r²SCAN+rVV10 run on bare Ru(0001), reaction HfCp(NMe2)3 → C11H22HfN3* + H* (by C-H scission; HfCp(NMe2)3 = (cyclopentadienyl)tris(dimethylamido)hafnium) at a full inhibitor layer of benzaldehyde (bound by benzaldehyde → C7H5O* + ½ H2; 2.5 per nm²), 1.57 nm² cell (remark: not checked against measurements; a product has no bond to the surface, and might desorb) finished: reaction energy before product desorption, relative to the separated reactants = -0.16 eV
ωB97M-V//r²SCAN+rVV10 run on a-SiO2 with a surface OH coverage of 4.1 per nm², reaction [C2H3O2]* + HfCp(NMe2)3 → NMe2* + [C2H3O2]Hf(C5H5)(NMe2)2 (HfCp(NMe2)3 = (cyclopentadienyl)tris(dimethylamido)hafnium) at a full inhibitor layer of acetic acid (bound by AcOH + OH* → C2H3O2* + H2O; 3.4 per nm²), A = 1.45 nm² per cell (remark: not checked against measurements; one patch of a glass that a learned potential made; the separated products may be too high; the slab has a lower form) finished: overall reaction energy, separated reactants to separated products = -0.50 eV
rev-vdW-DF2 run on reaction MoO(acac)2(OH)* → MoO(acac)2* + OH* on Mo(321), acac: acetylacetonate (remark: this method puts whole depositions too far uphill) finished: ΔE_r (each adsorbed species calculated separately) = -0.88 eV